Computed values

compound, space group, measured, functional, result
B2 C1 Np1, "R-3m, rhombohedral", -, r2SCAN meta-GGA, mean Bader basin volume V_Bader of Np 18.0 Å^3; mean Bader basin volume V_Bader of B 7.4 Å^3; mean Bader basin volume V_Bader of C 12.8 Å^3
Ni4PdCu3, P2/c, -, r2SCAN meta-GGA, N_3d(EF) of Ni in states/(eV·Ni atom) 1.29; N_4d(EF) of Pd in states/(eV·Pd atom) 0.40; N_3d(EF) of Cu in states/(eV·Cu atom) 0.18
GaAtBr, P1, -, r2SCAN+rVV10, cell volume per atom 38.9 Å3/atom
Ag2 As1 O6 V1, "P-1, triclinic", -, r2SCAN meta-GGA, Ag 4d orbital occupancy per atom 9.8; occupied Ag 4d band centre relative to the VBM -1.70 eV; V 3d orbital occupancy per atom 2.9; occupied V 3d band centre relative to the VBM -4.14 eV; As 4s orbital occupancy per atom 0.5; occupied As 4s band centre relative to the VBM -9.59 eV
Cl6 Pu1 Sr1, "R-3, rhombohedral", -, r2SCAN+U, avg. Bader charge (Sr) 1.66 e; avg. Bader charge (Pu) 2.33 e; avg. Bader charge (Cl) -0.66 e
epidote (Ca₂FeAl₂Si₃O₁₂(OH)), -, "refractive index = 1.727 (epidote, single crystal, at 589 nm, least principal value, natural, about 0.93 Fe3+ per formula), size of the birefringence = 0.045 (epidote)", r2SCAN+U shifted to the HSE06 gap, long-wavelength refractive index 1.73; electronic part of the relative permittivity (εel) 2.98; index of refraction n for 589 nm light 1.75; birefringence in the long-wavelength limit 0.029; 589 nm birefringence 0.035; V-number 42
Na2 Sn3 Te6, "C2/m, monoclinic", -, r2SCAN+rVV10, reflectance at 450 nm 33 %; reflectance at 550 nm 32 %; reflectance at 633 nm 32 %; reflectance at 650 nm 32 %
Ag1 Ca5 Zn4, "P4/mmm, tetragonal", -, r2SCAN meta-GGA, free-carrier plasma energy without interband screening 5.77 eV; smallest principal Drude plasma energy ħω_p 5.53 eV; lowest bulk plasmon energy 7.21 eV; negative of the ratio of the real to the imaginary part of the permittivity at 633 nm 0.68; solar energy absorption of an opaque layer 29 %; luminous transmittance of a 10 nm thick film 46 %
LiY2FeO6, R-3, -, r2SCAN+U, total magnetic moment per atom 0.00 μ_B/atom
Pd5 Sb2 Sr1, "Immm, orthorhombic", -, r2SCAN meta-GGA, mean Bader basin volume V_Bader of Sr 19.1 Å^3; mean Bader basin volume V_Bader of Pd 19.9 Å^3; mean Bader basin volume V_Bader of Sb 21.4 Å^3
Pb1 Sr3 Tl2, "Cmmm, orthorhombic", -, r2SCAN meta-GGA, N_4d(EF) of Sr in states/(eV·Sr atom) 0.31; N_6s(EF) of Tl in states/(eV·Tl atom) 0.050; N_6p(EF) of Tl in states/(eV·Tl atom) 0.57; N_6s(EF) of Pb in states/(eV·Pb atom) 0.036; N_6p(EF) of Pb in states/(eV·Pb atom) 0.71
Na5 Se5 U1, "C2/m, monoclinic", -, r2SCAN+rVV10 shifted to the HSE06 gap, computed offset of the absorption onset above the band gap 0.09 eV; direct optical absorption onset E_onset at 10 μm⁻¹ 2.22 eV; α at 589 nm (direct transitions only) 0.60 per μm; limiting efficiency of a 0.5-micrometre-thick solar cell based on the direct absorption spectrum 19.7 %
As3 La1 V1, "Pbcm, orthorhombic", -, r2SCAN meta-GGA, Drude plasma energy ħΩ_p 3.52 eV; RMS Fermi velocity 5.23 ×10⁵ m/s; product of resistivity and mean free path 24.1 ×10⁻¹⁶ Ω m²; minimum plasma energy ħω_p 0.61 eV; ħω_p (max) 4.65 eV; ρλ product along the best axis 15.7 ×10⁻¹⁶ Ω m²
Mo2 Nb3 Ta4, "P-1, triclinic", -, r2SCAN meta-GGA, worst-axis ρ0λ 9.90 ×10⁻¹⁶ Ω m²
Cd1 F6 K3, "P2₁/c, monoclinic", -, r2SCAN meta-GGA, Drude plasma energy ħΩ_p 0.63 eV; RMS Fermi velocity 0.47 ×10⁵ m/s; product of resistivity and mean free path 61.0 ×10⁻¹⁶ Ω m²; minimum plasma energy ħω_p 0.49 eV; ħω_p (max) 0.72 eV; ρλ product along the best axis 49.5 ×10⁻¹⁶ Ω m²
As2 Rh1 Ru1 Sr1, "I-4m2, tetragonal", -, r2SCAN meta-GGA, interband part of Im ε(ω) at a photon energy of 0.5 eV 18; interband part of Im ε(ω) at a photon energy of 0.75 eV 9.6; interband part of Im ε(ω) at a photon energy of 1 eV 17; interband part of Im ε(ω) at a photon energy of 1.25 eV 16; interband part of Im ε(ω) at a photon energy of 1.5 eV 16; interband part of Im ε(ω) at a photon energy of 2 eV 16
Al3 Au2 Hf1 Rh1 Zr2, "Amm2, orthorhombic", -, r2SCAN meta-GGA, cell volume per atom 17.9 Å3/atom
C₁₇H₁₆O₄, "P1, triclinic", -, r2SCAN+rVV10 shifted to the HSE06 gap, direct optical absorption onset E_onset at 1 μm⁻¹ 4.12 eV; computed offset of the absorption onset above the band gap 0.13 eV; direct optical absorption onset E_onset at 10 μm⁻¹ 4.16 eV; α at 589 nm (direct transitions only) 0.00 per μm; limiting efficiency of a 0.5-micrometre-thick solar cell based on the direct absorption spectrum 0.0 %
In3 Pt4 Sr2, "Cmce, orthorhombic", -, r2SCAN meta-GGA, minimum Pt–In interatomic distance 2.72 Å; minimum Sr–Pt interatomic distance 3.05 Å
Al1 F6 Fr3, "Fm-3m, cubic", -, r2SCAN meta-GGA, effective mass of electrons 0.38 m_e
Ba3 In4 Ir4, "I-43m, cubic", -, r2SCAN meta-GGA, real part of the dielectric function at 633 nm -0.07; Im(ε) at 633 nm 15
NH4FePO4·H2O, Pc, -, r2SCAN+U+rVV10 shifted to the HSE06 gap, direct optical absorption onset E_onset at 1 μm⁻¹ 4.25 eV; computed offset of the absorption onset above the band gap 0.19 eV; direct optical absorption onset E_onset at 10 μm⁻¹ 7.30 eV; α at 589 nm (direct transitions only) 0.00 per μm; limiting efficiency of a 0.5-micrometre-thick solar cell based on the direct absorption spectrum 0.0 %
Ge4 Ir3 Y2, "Cmce, orthorhombic", -, r2SCAN meta-GGA, interband part of Im ε(ω) at a photon energy of 0.5 eV 47; interband part of Im ε(ω) at a photon energy of 0.75 eV 36; interband part of Im ε(ω) at a photon energy of 1 eV 31; interband part of Im ε(ω) at a photon energy of 1.25 eV 24; interband part of Im ε(ω) at a photon energy of 1.5 eV 20; interband part of Im ε(ω) at a photon energy of 2 eV 14
C₉H₆O₂, "P-1, triclinic", -, r2SCAN+rVV10, effective mass of electrons 4.40 m_e